Simulation summary

Ga3InSb2As2 (#156) (+3.6% uniaxial deformation along [1-100], cell otherwise fixed) was studied in r²SCAN, where its ΔE vs. the undeformed cell equals 9.973 meV atom⁻¹ and its uniaxial normal stress (compression negative) equals 3.228 GPa.
changchengite (BiIrS) (-1.2% uniaxial strain parallel to [001]) was studied in r²SCAN, where its ΔE vs. the undeformed cell equals 2.193 meV atom⁻¹ and its uniaxial normal stress (compression negative) equals -3.005 GPa.
Within PET-MAD-S 1.6 (machine-learned potential), Al3InSbAs3 (#156) ((0001) plane strained biaxially by -1%) is found to have a ΔE vs. the undeformed cell of 2.185 meV atom⁻¹ and an avg. in-plane stress (+ = tension) of -1.376 GPa.
Al2In3As2Sb3 (#8) ((001) plane strained biaxially by +1%) was studied in r²SCAN, where its ΔE vs. the undeformed cell equals 1.708 meV atom⁻¹ and its avg. in-plane stress (+ = tension) equals 0.911 GPa.
Within PET-OMat-S (machine-learned potential), ZnCdTe2 (P-4m2) (+1.5% uniaxial strain along [110]) is found to have a ΔE vs. the undeformed cell of 0.717 meV atom⁻¹ and a uniaxial normal stress (compression negative) of 0.461 GPa.
Within PET-OMat-S (machine-learned potential), Pd2FeSe2 (#72) (-2.4% uniaxial deformation along [010], cell otherwise fixed) is found to have a ΔE vs. the undeformed cell of 5.265 meV atom⁻¹ and a uniaxial normal stress (compression negative) of -4.545 GPa.
Within MACE-MPA-0 (machine-learned potential), Ag2CuAl4 (R3m) (-2% biaxial strain in the (0001) plane) is found to have a ΔE vs. the undeformed cell of 5.841 meV atom⁻¹ and an avg. in-plane stress (+ = tension) of -3.134 GPa.
Within MEAM (force field), MgY2 (I4/mmm) (+0.75% biaxial strain in the (100) plane) is found to have a ΔE vs. the undeformed cell of 0.585 meV atom⁻¹ and an avg. in-plane stress (+ = tension) of 0.431 GPa.
Within r²SCAN+rVV10, CdI2-type nickel dioxide (+1.6% uniaxial strain parallel to [1-100]) is found to have a ΔE vs. the undeformed cell of 2.480 meV atom⁻¹ and a uniaxial normal stress (compression negative) of 5.510 GPa.
Ni4Rh (#139) ((001) plane strained biaxially by +1%) was studied in SevenNet-l3i5 (machine-learned potential), where its ΔE vs. the undeformed cell equals 0.880 meV atom⁻¹ and its avg. in-plane stress (+ = tension) equals 1.148 GPa.
SnU (#166) (+2.4% uniaxial deformation along [0001], cell otherwise fixed) was studied in MACE-MPA-0 (machine-learned potential), where its ΔE vs. the undeformed cell equals 9.307 meV atom⁻¹ and its uniaxial normal stress (compression negative) equals 4.892 GPa.
Within SevenNet-0 (machine-learned potential), Zr2S3 (#12) (-2.25% uniaxial deformation along [100], cell otherwise fixed) is found to have a ΔE vs. the undeformed cell of 4.420 meV atom⁻¹ and a uniaxial normal stress (compression negative) of -3.092 GPa.
Within PET-OMat-S (machine-learned potential), Ba2MnSe4 (Fmmm) (-3% uniaxial strain along [100]) (remark: not the ground state) is found to have a ΔE vs. the undeformed cell of 4.347 meV atom⁻¹ and a uniaxial normal stress (compression negative) of -1.666 GPa.
Cd6S2SeTe3 (P3m1) (-2.4% biaxial strain in the (10-10) plane) was studied in GGA-PBEsol, where its ΔE vs. the undeformed cell equals 7.715 meV atom⁻¹ and its avg. in-plane stress (+ = tension) equals -1.661 GPa.
CN6O (#62) ((001) plane strained biaxially by +1.5%) was studied in r²SCAN+D3(BJ) (remark: doubtful: the pseudopotential, basis or grid may have caused an error), where its ΔE vs. the undeformed cell equals -0.241 meV atom⁻¹ and its avg. in-plane stress (+ = tension) equals 0.362 GPa.
AuRbSe (#63) ((001) plane strained biaxially by -2%) was studied in GGA-PBEsol, where its ΔE vs. the undeformed cell equals 2.555 meV atom⁻¹ and its avg. in-plane stress (+ = tension) equals -0.648 GPa.
Rb2SiH6 (#225) ((111) biaxial strain, ε∥ = -3%, ε⊥ = 0) was studied in GGA-PBEsol, where its ΔE vs. the undeformed cell equals 6.285 meV atom⁻¹ and its avg. in-plane stress (+ = tension) equals -1.721 GPa.
Within PET-OMAD-S (machine-learned potential), Cd6SnS3Se4 (Cm) (+1% biaxial strain in the (001) plane) is found to have a ΔE vs. the undeformed cell of 1.451 meV atom⁻¹ and an avg. in-plane stress (+ = tension) of 1.059 GPa.
orthorhombic dimolybdenum carbide ((100) plane strained biaxially by +0.5%) was studied in MACE-MPA-0 (machine-learned potential), where its ΔE vs. the undeformed cell equals 0.760 meV atom⁻¹ and its avg. in-plane stress (+ = tension) equals 1.958 GPa.
Sn4CdSe5 (#87) ((001) biaxial strain, ε∥ = +1.5%, ε⊥ = 0) was studied in PET-OMAD-S (machine-learned potential), where its ΔE vs. the undeformed cell equals 5.063 meV atom⁻¹ and its avg. in-plane stress (+ = tension) equals 2.039 GPa.
Within MACE-MPA-0 (machine-learned potential), Mg2SnSiN4 (I-4) (-1% uniaxial strain along [001]) is found to have a ΔE vs. the undeformed cell of 0.403 meV atom⁻¹ and a uniaxial normal stress (compression negative) of -0.995 GPa.
Within PET-OMAD-S (machine-learned potential), Ta5Nb2 (I4/mmm) (-4.5% biaxial strain in the (001) plane, other dimensions held) is found to have a ΔE vs. the undeformed cell of 86.41 meV atom⁻¹ and an avg. in-plane stress (+ = tension) of -19.54 GPa.
GaV2C (#194) ((0001) plane strained biaxially by +1%) was studied in CHGNet 0.3.0 (machine-learned potential), where its ΔE vs. the undeformed cell equals 1.010 meV atom⁻¹ and its avg. in-plane stress (+ = tension) equals 1.256 GPa.
Within MACE-MPA-0 (machine-learned potential), inverse spinel Mg2TiO4 (Imma) (-1.5% biaxial strain in the (010) plane) is found to have a ΔE vs. the undeformed cell of 4.801 meV atom⁻¹ and an avg. in-plane stress (+ = tension) of -4.694 GPa.